Simulation summary

According to DFT-r2SCAN, YSc2AlN4 (R-3m) (biaxially strained by -1.6% in the (10-10) plane) has an E(ε) − E(0) of 8.128 meV atom⁻¹ and an average of the two in-plane principal stresses (tension taken as positive) of -7.342 GPa.

According to DFT-PBEsol, MgCd2Zn2O5 (R3m) (+1% biaxial strain in the (10-10) plane) has an E(ε) − E(0) of 1.315 meV atom⁻¹ and an average of the two in-plane principal stresses (tension taken as positive) of 1.573 GPa.

At the PET-MAD-S 1.6 (machine-learned potential) level, AlBNP (Pmm2) (under uniaxial strain of +1.2% in the [001] direction) (remark: doubtful: it relaxed to a cell whose proportions differ from the given one's by over 8%) shows an E(ε) − E(0) of 1.090 meV atom⁻¹ and a uniaxial stress (tension positive) of 2.456 GPa.

According to DFT-PBEsol, BaYCuSe3 (Cmcm) (-1% biaxial strain in the (001) plane) has an E(ε) − E(0) of 1.822 meV atom⁻¹ and an average of the two in-plane principal stresses (tension taken as positive) of -1.200 GPa.

At the PET-OMat-S (machine-learned potential) level, InGaN2 (P-4m2) (under biaxial strain of +2% in the (100) plane, other dimensions fixed) shows an E(ε) − E(0) of 11.39 meV atom⁻¹ and an average of the two in-plane principal stresses (tension taken as positive) of 6.317 GPa.

According to r2SCAN+rVV10, Mg2Pb3S5 (R-3m) (under uniaxial strain of -2% in the [1-100] direction) has an E(ε) − E(0) of 2.072 meV atom⁻¹ and a uniaxial stress (tension positive) of -1.464 GPa.

At the PET-OMat-S (machine-learned potential) level, TaNi5 (Cmmm) (under biaxial strain of -2.25% in the (001) plane, other dimensions fixed) shows an E(ε) − E(0) of 18.17 meV atom⁻¹ and an average of the two in-plane principal stresses (tension taken as positive) of -11.62 GPa.

According to Stillinger-Weber (force field), Zn6S2TeSe3 (P1) (under uniaxial strain of +1.5% in the [001] direction, other dimensions fixed) has an E(ε) − E(0) of 2.039 meV atom⁻¹ and a uniaxial stress (tension positive) of 1.886 GPa.